First-principles data

According to HSE06, SrCaO2 (R-3m) (-2% biaxial strain in the (0001) plane) has a cell volume per atom of 15.1 Å³ per atom.

At the SevenNet-l3i5 (machine-learned potential) level, hexagonal nickel nitride (No. 182) (+3% biaxial strain in the (10-10) plane, other dimensions held) shows an energy relative to the unstrained structure of 17.54 meV/atom and an average in-plane normal stress (+ tensile, − compressive) of 8.896 GPa.